DFT results

With r2SCAN meta-GGA, we obtain for Mg dissolved in Al at 650 K a GB segregation free energy of -0.316 eV, a grain boundary segregation energy for the lowest-energy site of -0.421 eV and a solute-induced volume change ΔV per solute atom of 5.55 Å3.

With r2SCAN meta-GGA, we obtain for Ir dissolved in Cu at 600 K a GB segregation free energy of -0.123 eV, a grain boundary segregation energy for the lowest-energy site of -0.261 eV and a solute-induced volume change ΔV per solute atom of 3.79 Å3.

Calculations on W dissolved in Cu at 650 K with r2SCAN meta-GGA yield a GB segregation free energy of -0.344 eV, a grain boundary segregation energy for the lowest-energy site of -0.516 eV and a solute-induced volume change ΔV per solute atom of 5.81 Å3.

Calculations on C dissolved in Ag at 850 K with r2SCAN meta-GGA yield a GB segregation free energy of -0.132 eV, a grain boundary segregation energy for the lowest-energy site of -0.491 eV and a solute-induced volume change ΔV per solute atom of 10.6 Å3.

Calculations on Ta dissolved in Ag at 600 K with r2SCAN meta-GGA yield a GB segregation free energy of -0.129 eV, a grain boundary segregation energy for the lowest-energy site of -0.176 eV and a solute-induced volume change ΔV per solute atom of 0.152 Å3.

With r2SCAN meta-GGA, we obtain for Zn dissolved in Cu at 450 K a GB segregation free energy of -0.124 eV, a grain boundary segregation energy for the lowest-energy site of -0.183 eV and a solute-induced volume change ΔV per solute atom of 1.91 Å3.

With r2SCAN meta-GGA, we obtain for Pb dissolved in Cu at 550 K a GB segregation free energy of -0.889 eV, a grain boundary segregation energy for the lowest-energy site of -1.33 eV and a solute-induced volume change ΔV per solute atom of 14.3 Å3.

Calculations on Na dissolved in Al at 600 K with r2SCAN meta-GGA yield a GB segregation free energy of -0.841 eV, a grain boundary segregation energy for the lowest-energy site of -0.920 eV and a solute-induced volume change ΔV per solute atom of 9.49 Å3.